Computed values

Within harmonic transition-state theory on r²SCAN+rVV10//rev-vdW-DF2, the Si2H6* → SiH3SiH2* + H* step on Ni/Si-terminated NiSi(111) carrying 1.9 preadsorbed N,N'-dimethylacetamidinate (Me-amd) ligands per nm² (1.54 nm² cell, Me-amd: N,N'-dimethylacetamidinate) (remark: the same calculation in rev-vdW-DF2 missed its lab check on clean surfaces' barriers; an adsorbed state may be short-lived; the layer rearranges into a higher form than its reference, and a lower one may exist; the search may have missed a lower arrangement of the layer; getting through the layer probably has a higher barrier) is found to have a log10 of the forward rate constant in s⁻¹ (200 °C) of 11.3, a log10 of the forward rate constant in s⁻¹ (300 °C) of 11.3 and a log10 of the forward rate constant in s⁻¹ (400 °C) of 11.3.
Within r2SCAN meta-GGA, orthorhombic iridium monosilicide in Pnma (MnP-type structure, axes b < a < c, in tension along [010], other stresses relaxed) (remark: past the first instability in r2SCAN) is found to have a transverse strain (along [100], at 30% tensile strain) of -3.1 %.
neutral hydrolysis in water of the Ge–O bond in the Ge silicate cluster model GeF3–OSi(OH)3 (3 further explicit waters, in pure water, associative path) was studied in LC-ωPBE-D3(BJ)/SMD//B3LYP-D4 (remark: this method missed its lab check), where its Gibbs energy of the reactant complex relative to the separated reactants (25 °C) equals 5.5 kJ/mol, its Gibbs energy of the first transition state relative to the separated reactants (Ge-O forms, 25 °C) equals 11.6 kJ/mol, its Gibbs energy of the first intermediate relative to the separated reactants (adduct, 25 °C) equals -27.5 kJ/mol, its Gibbs energy of the second transition state relative to the separated reactants (Ge-O forms, 25 °C) equals -16.0 kJ/mol, its Gibbs energy of the second intermediate relative to the separated reactants (adduct, 25 °C) equals -53.4 kJ/mol and its Gibbs energy of the third transition state relative to the separated reactants (2 H transfers, 25 °C) equals -23.6 kJ/mol.
An O atom (bonded to 1 Si at 1.64 Å and 2 Zr at 2.13 to 2.23 Å; 4.9 Å from the defect's centre; 0.1 Å into the amorphous ZrO2 from the interface) at an O vacancy (charge +1; spin moment 1 μB; 2.8 Å into the amorphous ZrO2 from the interface) in a stack of a-ZrO2-coated a-SiO2 was studied in PBEsol ΔSCF on HSE06 geometries (remark: atoms' shifts narrowly missed their lab check; one small model of the interface; the mean of any spin-split line; includes a wider rearrangement of the stack; atoms move off their sites), where its core-level O 1s binding-energy shift (relative to the same atom without the defect) equals 0.84 eV.
Within ωB97M-V/SMD//B3LYP-D4 with 12 explicit outer waters, the aqueous equilibrium [Ce(H2O)9]⁴⁺ + NO3⁻ ⇌ [Ce(NO3)(H2O)8]³⁺ + H2O (ligand, in any protonation state: nitrate) (remark: this method missed its lab check; the method's mean absolute error on like measurements is 2.5 log units) is found to have a log10 of the binding constant at 25 °C of -0.6 and a standard Gibbs energy of reaction at 25 °C of 3.4 kJ/mol.
Within DD-PBE0 on HSE06 geometries, a La–Zr defect pair (La_Hf–Zr_Hf) in baddeleyite-type hafnium(IV) oxide (charge 0, spin 1/2, about C1 symmetry, nucleus: Hf with 7 O at 2.02 to 2.29 Å, 3.89 Å from the atom with the most spin) (remark: the isotropic part lacks core polarization) is found to have an isotropic ¹⁷⁷Hf hyperfine coupling a of 3.85 MHz and an axial ¹⁷⁷Hf hyperfine coupling b (A∥ = a + 2b) of 3.25 MHz.
Within transition-state theory with Eckart tunneling on ωB97M-V//ωB97X-D3(BJ), the gas-phase protolysis Rh(EtCp)(chd) + CH3OH → Rh(CH3O)(chd) + EtCpH (EtCpH: 1-ethylcyclopentadiene, chd: 1,3-cyclohexadiene) (remark: this method missed its lab check on rates) is found to have a log10 of the reaction probability per collision (100 °C, high-pressure limit) of -24.3, a log10 of the reaction probability per collision (200 °C, high-pressure limit) of -20.1, a log10 of the reaction probability per collision (300 °C, high-pressure limit) of -17.5 and a log10 of the reaction probability per collision (400 °C, high-pressure limit) of -15.7.
Co at an interstitial site (Co_i) in alpha-aluminum(III) oxide (charge +2, spin 3/2, about Ci symmetry) was studied in HSE06 hybrid DFT, where its net spin on all the Al atoms equals -0.01 electrons, its net spin on all the Co atoms equals 2.61 electrons and its net spin on all the O atoms equals 0.40 electrons.
Within rev-vdW-DF2, the band of the skeletal bend at CH bonded to two C and Ru (mixed with the antisymmetric Ru-C stretch of CH bonded to two C and Ru; the lower in wavenumber of 2 such; one mode per cell) at the reacting site before the step O-Ru(EtCp)* + N2H4 → O-Ru(NHNH2)* + EtCpH (earlier: Ru(EtCp)(dmpd) binds at O-H and loses dmpd as Hdmpd; dmpd = 2,4-dimethylpentadienyl) on hydroxylated (101) face of α-cristobalite SiO2 with 4.9 OH nm⁻² present as single silanols (1.6 nm² cell) (remark: not checked against measurements) is found to have an infrared intensity (per cell, field normal to the surface) of 0.2 km/mol.
Within optB88-vdW on rev-vdW-DF2 geometries, an ordered monolayer of the carboxylic acid C7HF5O2 (R-COOH → RCOO* + ½ H2, R = pentafluorophenyl) on clean Ru(0001) single-crystal surface (3.17 molecules per nm², 2 per cell) (remark: this kind of calculation missed its lab check; such changes were mostly too negative; noisy by about 0.05 eV) is found to have a change in work function on coating of 0.00 eV.
Within r²SCAN+rVV10, a freestanding GaN thin film with (100) surfaces and 8 cation layers derived from the Fm-3m rocksalt structure (2×2 cell, with 2 H2O taken up on each face per 36 Å² cell) (remark: not checked against measurements; it may have no barrier to the lower form; sensitive to the arrangement of H; only metastable; the k-mesh can miss a band edge) is found to have an electron affinity (from the bulk band edge, mean of both faces) of 0.38 eV.
An O atom (bonded to 2 In and 1 Ga at 1.82 to 2.10 Å) in amorphous In-Ga-Zn oxide (In:Ga:Zn = 3:2:1) (defect-free, quenched sample 7) was studied in r2SCAN meta-GGA (remark: such values missed their lab check; a learned potential made the glass), where its quadrupole coupling C_Q of ¹⁷O equals 5.06 MHz and its field-gradient asymmetry η equals 0.36.
An O atom (neighbours In at 2.11 Å (which has 6 O), In at 2.11 Å (5 O), In at 2.22 Å (5 O), In at 2.46 Å (6 O)) in non-crystalline In-Zn oxide of metal composition In:Zn = 5:1 (defect-free, quenched sample 4, 1 eV broadening, energy scale calibrated to ZnO's measured peak) was studied in LAK with a full core hole on r²SCAN geometries (remark: such values missed their lab check; a learned potential made the glass), where its onset of the O K-edge absorption (where the cross-section reaches 0.25 Mb) equals 531.32 eV, its centroid of the O K-edge absorption (over 528 to 548 eV) equals 538.01 eV, its peak energy of the O K-edge absorption (1st of 3 peaks) equals 532.7 eV, its peak energy of the O K-edge absorption (2nd of 3 peaks) equals 540.1 eV and its peak energy of the O K-edge absorption (3rd of 3 peaks) equals 545.7 eV.
Within HSE06//r²SCAN+rVV10, the removal of one surface atom as TiF4(g) on initially bare anatase TiO2(001) surface at an adsorbed HF coverage of 7.0 nm⁻² (1.28 nm² cell) (remark: not checked against measurements; a rebuilt layer, which a real surface needn't reach; an upper bound; the starting surface has a lower form) is found to have a removal energy (at the easiest site found, with any ligands taken from the surface) of 3.62 eV.
Within B3LYP-D4/C-PCM, TS2 for cleavage of the Ta–O bond of the Ta2O5 model cluster TaO(OH)2-OTaO(OH)2 by HF in water (no further explicit waters, etchant at 1 mol/L, a path on which the metal first binds the new group; at this point: Ta-O breaks) is found to have a Ta-O distance (bond to the leaving group) of 3.155 Å and a magnitude of the imaginary frequency of 77 cm-1.
the reaction Si3H8* → SiH3SiH2SiH2* + H* on Si-terminated CoSi2(111) precovered with 6.3 CH2CHCH2 per nm² (1.12 nm² cell) was studied in RPBE//rev-vdW-DF2 (remark: the surface itself rearranges; the barrier may be too high, as the path starts above the reactants' lowest state; the layer rearranges into a higher form than its reference, and a lower one may exist; the search may have missed a lower arrangement of the layer; a lower path may have been missed; only an estimate, as no saddle converged; the reactant is unbound in this method, so this means little; the top lies below the separated reactants or products), where its activation barrier from the adsorbed reactant equals 1.83 eV.
Os at the Si position (Os_Si) in β-trisilicon tetranitride (charge +1, spin 1/2, about Cs symmetry, nucleus: N with 2 Si at 1.74 to 1.76 Å and 1 Os at 1.84 Å, 1.84 Å from the atom with the most spin) was studied in HSE06 hybrid DFT, where its net p spin on the atom (in its PAW sphere) equals -0.001 electrons.
a single V adatom on bare AlN(10-10) was studied in r²SCAN+rVV10, where its distance to the nearest N atom (at the easiest hop's saddle) equals 2.01 Å, its height above the clean surface's outermost atom (at the easiest hop's saddle) equals 1.82 Å, its Bader charge (at the easiest hop's saddle) equals 0.50 e and its magnitude of its Hirshfeld spin moment (at the easiest hop's saddle) equals 3.04 μB.
the reaction Ti(CH3)2Cp2* → Ti(CH3)Cp2* + CH3* on Si-terminated C54-TiSi2(111) precovered with 17.6 Ti per nm² (1.82 nm² cell) was studied in optB88-vdW//rev-vdW-DF2 (remark: the same calculation in rev-vdW-DF2 missed its lab check on clean surfaces' barriers; the program warned about an electronic state; it may split as it lands; a lower path, on which other bonds change too, may exist; only an estimate, as no saddle converged), where its activation barrier from the adsorbed reactant equals 0.45 eV.
a parallel AlS bilayer (GaSe prototype) translating from AbbA BccB to AbbA CaaC stacking (sites lettered from the bottom, anions in capitals) was studied in rev-vdW-DF2 (remark: not checked against measurements), where its lattice constant (fixed at the lone layer's) equals 3.566 Å, its change in the electrostatic potential step (vacuum above minus below) equals -18.3 mV, its switchable 2D polarization (half the magnitude of the change in the vertical dipole per area) equals 0.081 pC/m, its peak interlayer shear stress equals 275 MPa, its 2D elastic constant C11 of one layer equals 87.2 N/m and its 2D elastic constant C12 of one layer equals 21.2 N/m.
Within rev-vdW-DF2, the reaction PH2* → PH* + H* on Al/Cu-terminated θ-CuAl2(101) is found to have a P-H distance in the transition state (breaking bond) of 1.96 Å, a magnitude of the transition state's imaginary frequency (rigid slab) of 869 cm-1, a net Bader charge on the adsorbate in the transition state of -0.86 e and a zero-point correction to the forward barrier of -0.11 eV.
polar orthorhombic (Pca2_1) ZrO2, Y on 3.12% of cation sites, Gd on 3.12% of cation sites, compensating O vacancies on 1.56% of O sites (stress-free, one quasi-random Zr30YGdO63 cell, single domain, axis 1 the long one and 3 along the polarization as counted from fluorite) was studied in HSE06 hybrid DFT (remark: not checked against measurements), where its piezoelectric constant e33 equals -1.27 C/m², its piezoelectric constant e31 equals -1.65 C/m², its piezoelectric constant e32 equals -1.69 C/m², its piezoelectric constant e15 equals -0.27 C/m² and its piezoelectric constant e24 equals 0.61 C/m².
complex of one oxygen vacancy and 2 hydrogen atoms near the a-HfO2/a-SiO2 interface (1.5 Å into the amorphous SiO2 from interface 1) was studied in r2SCAN meta-GGA (remark: one site in one model; not checked against measurements), where its binding energy (positive if bound) relative to 2 free H atoms (charge +2 before and after) equals 5.26 eV, its binding energy (positive if bound) relative to 2 free H atoms (charge +1 before and after) equals 4.88 eV and its binding energy (positive if bound) relative to 2 free H atoms (Fermi level at mid-gap of amorphous HfO2) equals 5.26 eV.
An O atom (bonded to 4 Zn; 3.42 Å from the defect) at an O vacancy (charge 0; the missing O was bonded to 2 In and 2 Zn; nearest metals In at 1.3 Å, Zn at 2.1 Å, In at 2.4 Å, Zn at 3.1 Å and Zn at 3.1 Å) in amorphous In-Ga-Zn-O (In:Ga:Zn = 2:1:3) was studied in HSE06 on r²SCAN geometries (remark: such values missed their lab check; a learned potential made the glass), where its quadrupole coupling C_Q of ¹⁷O equals 2.43 MHz.